Li2PbPBi (P4mm); PET-MAD-S 1.6 (machine-learned potential); lowest Γ-point phonon frequency excluding acoustic modes (imaginary reported as negative): 34.63 cm^-1
full-Heusler MnNi2Ge; MACE-MPA-0 (machine-learned potential); elastic stiffness constant C11: 159.9 GPa; elastic stiffness constant C12: 161.9 GPa; elastic stiffness constant C44: 80.18 GPa
Na4SiCO6 (C2), at 8 GPa; DFT-PBE; theoretical density: 2.639 g/cm3; mean distance to the closest neighbouring atom: 1.689 Å; mean distance d_avg of the 2 nearest atoms from the Na site: 2.209 Å
Na3Y3Se5S (Cm), at 1 GPa; DFT-r2SCAN; cell length a: 7.069 Å; unit cell dimension b: 12.24 Å; lattice parameter c: 7.202 Å; theoretical density: 4.300 g/cm3; mean distance to the closest neighbouring atom: 2.846 Å; minimum first-shell distance around Na: 2.956 Å
GaIn2Sb2As (P3m1); optB86b-vdW; calculated band gap Eg: 0.00 eV
HfZrTi2O8 (C222), +2% uniaxial strain along [010]; DFT-PBEsol; calculated smallest direct gap: 2.321 eV
ordered CoGa0.5Al0.5 (P4/mmm), (100) biaxial strain, ε∥ = +1.6%, ε⊥ = 0; PET-MAD-S 1.6 (machine-learned potential) (remark: without LO-TO splitting); highest optical phonon frequency at Γ: 366 cm^-1
rhombohedral Bi2Se3, (0001) biaxial strain, ε∥ = +1.6%, ε⊥ = 0; GFN1-xTB (tight binding); lowest Γ-point phonon frequency excluding acoustic modes (imaginary reported as negative): 40.15 cm^-1
ordered ZnS0.5Se0.5 (P3m1), under uniaxial strain of +1.5% in the [11-20] direction; LDA (VWN); calculated smallest direct gap: 1.092 eV
Bi3SbSeTe5 (Pm), under uniaxial strain of -2.4% in the [100] direction; PET-MAD-S 1.6+D3(BJ) (machine-learned potential); strain energy per atom: 2.411 meV atom⁻¹; axial stress under uniaxial loading (tensile positive): -0.935 GPa
Hg3Zn2SeTe4 (R3m), under biaxial strain of -1% in the (0001) plane; PET-OMAD-S+D3(BJ) (machine-learned potential); V/N: 29.3 Å³ per atom
ordered Sn0.5Si0.5O2 (P63mc), in the unit cell of GeSiO4; LDA+U (remark: doubtful: this method may have relaxed the cell to another structure than the given one); hole conductivity effective mass (directional harmonic mean): 3.572 m_0
zinc-blende BeSe (F-43m), -3.6% uniaxial strain along [111], other dimensions held; rSCAN; strain energy per atom: 13.06 meV atom⁻¹; axial stress under uniaxial loading (tensile positive): -6.866 GPa
platinum germanide PtGe2 (Pnnm); PET-OMAD-S (machine-learned potential); lowest Γ-point phonon frequency excluding acoustic modes (imaginary reported as negative): 64.33 cm^-1
GeBi3SbTe7 (P3m1), -1.5% biaxial strain in the (0001) plane; HSE06@PBE; calculated smallest direct gap: 0.621 eV
Hf2GeO6 (P-3m1); DFT-r2SCAN; ΔHf: -2.80 eV atom⁻¹
TaCuAl10 intermetallic (R-3); EAM (force field); bulk modulus B0: 83 GPa
Ni2Fe3 intermetallic (Immm); MACE-MPA-0 (machine-learned potential); ΔHf: 0.01 eV atom⁻¹
WTeS6 (P4/mmm); DFT-PBEsol; electronic DOS in a window of about ±0.2 eV centered on the Fermi energy: 0.703 states/eV per atom
yttrium scandium aluminum nitride YScAlN3 (Amm2), at 4 GPa; DFT-r2SCAN; V/N: 11.8 Å³ per atom
Hg2Ga2SSe3 (P3m1); PBE+D3(BJ); theoretical density: 6.896 g/cm3; mean distance to the closest neighbouring atom: 2.566 Å; cell length a: 3.644 Å; lattice parameter c: 16.95 Å; mean distance d_avg of the 4 nearest atoms from the Hg site: 2.760 Å
copper tin oxide CuSnO2 (P4mm), under uniaxial strain of +3% in the [001] direction; PW91; calculated band gap Eg: 0.00 eV
CsCl-type CaTl, applied [001]–[110] shear of +1.12%; DFT-PBE; mean distance to the closest neighbouring atom: 3.363 Å; minimum first-shell distance around Ca: 3.363 Å; distance from Ca to its farthest first-shell neighbor: 3.399 Å
sodium silver oxide NaAgO (F-43m), under biaxial strain of -2% in the (001) plane; DFT-PBEsol (remark: without LO-TO splitting); highest optical phonon frequency at Γ: 265 cm^-1